a calculation of effective masses (r2SCAN on HSE06's structure, without spin-orbit coupling) gives Cs$_{2}$O$_{2}$ (Immm, no. 71) a smallest principal effective mass of holes of 1.58 m_e, a largest principal effective mass of holes of 2.88 m_e, a vertical energy spacing from the valence band edge to the next band below of 0.67 eV, a smallest splitting between the lowest and next conduction bands near the conduction band minimum of 0.44 eV and a minimum splitting between the top two valence bands near the VBM of 0.52 eV.
a calculation of effective masses (r2SCAN on HSE06's structure, without spin-orbit coupling) gives KLuS$_{2}$ (R$\bar{3}$m, no. 166) a smallest principal effective mass of holes of 0.58 m_e, a largest principal effective mass of holes of 4.51 m_e, a vertical energy spacing from the valence band edge to the next band below of 0.00 eV, a smallest splitting between the lowest and next conduction bands near the conduction band minimum of 2.54 eV, a minimum splitting between the top two valence bands near the VBM of 0.00 eV and a larger of the average electron and hole effective masses in r2SCAN of 0.82 m_e.
a calculation of effective masses (r2SCAN on HSE06's structure, without spin-orbit coupling) predicts that Cd$_{2}$GeO$_{4}$ (I4/mmm, no. 139) has a smallest principal effective mass of holes of 2.55 m_e, a largest principal effective mass of holes of 3.36 m_e, a vertical energy spacing from the valence band edge to the next band below of 0.24 eV, a minimum vertical separation between the two lowest conduction bands near the CBM (r2SCAN) of 2.97 eV and a minimum splitting between the top two valence bands near the VBM of 0.01 eV.
a calculation of effective masses (r2SCAN on HSE06's structure, without spin-orbit coupling) predicts that InO$_{6}$SbSn (Cm, no. 8) has a smallest principal effective mass of holes of 2.34 m_e, a largest principal effective mass of holes of 28.81 m_e, a vertical energy spacing from the valence band edge to the next band below of 0.05 eV, a minimum vertical separation between the two lowest conduction bands near the CBM (r2SCAN) of 3.24 eV and a minimum splitting between the top two valence bands near the VBM of 0.00 eV.